A neutral missing Ga atom (V_{Ga}) in GaAlN2 (space group P4/mmm) (under +0.8% of biaxial strain in the (001) plane, 32-atom cell, from the pure elements) was studied in LDA (remark: doubtful: it includes the strain energy of another functional's geometry), where its E_form equals 4.6 eV.

Within PBE, SiGe (space group P3m1) is found to have a computed band-gap energy of 0.4 eV. Measurements on Si0.5Ge0.5 (alloy, amorphous) find an optical gap of 1.43 eV (film, hydrogenated a-Si,Ge:H, about 50 at.% Ge, magnetron sputtered, Tauc plot).

Ge substituting for Sb in Na9Sb2P (space group C2/m) (1 in 4) was studied in PBEsol, where its energy of substitution equals 2.0 eV.

CsRbB2C14 (space group Imm2) was studied in revPBE+D3(BJ) (remark: doubtful), where its computed band-gap energy equals 0.5 eV.

Within LDA, LiTiO2(001) (space group I41/amd) (4.2 Å film) (remark: doubtful) is found to have a vacuum work function of 2.7 eV.

Within PBEsol, ScAgCdAl (space group F-43m) is found to have a formation energy per atom of -0.3 eV per atom.

Fe2PtNi (space group Pmmm) was studied in WC, where its magnetic moment per atom equals 1.6 μB/atom.

rock-salt NaI(110) (11.3 Å film) was studied in PET-OMat-S (machine-learned potential), where its surface formation energy equals 0.2 J/m².

Within PET-OMat-S (machine-learned potential), MnSnSb2O8 (space group C2/m) is found to have a Hill-averaged shear modulus G_H of 25.13 GPa, a Young's modulus E in the Hill approximation of 64.23 GPa and a highest zone-center phonon frequency of the computed cell of 774.5 1/cm.

Within HSE06, InGaSe2 (space group R3m) is found to have a computed direct gap E_g,dir of 0.977 eV.

Within EAM (force field), Fe2CoNi (space group P4/mmm) (remark: without LO-TO splitting) is found to have a maximum zone-center phonon frequency (no LO-TO splitting) of 278 1/cm.

A (010)-cut slab of Ta2AsP (about 8 Å thick ({100} on the underlying tetragonal axes)) was studied in r²SCAN+SOC, where its computed band-gap energy equals 0.0 eV.

Within rigid-ion Morse (force field), Ca3CoTiO6 (space group R-3c) is found to have a volume per atom of 12 A^3/atom.

A (100)-cut slab of NiPt (about 9 Å thick ({111} on the underlying cubic axes), with Pd for the outermost Pt) was studied in LDA, where its vacuum work function equals 5.5 eV.

Within PET-OMAD-S (machine-learned potential), the (100) surface of KIn2Ga2 (space group I4/mmm) (9.2 Å film) is found to have a surface formation energy of 0.5 J/m².

Ag substituting for Li (Ag_{Li}) in wurtzite LiBr (1 in 18) was studied in PET-OMAD-S (machine-learned potential), where its energy of substitution equals 2.6 eV.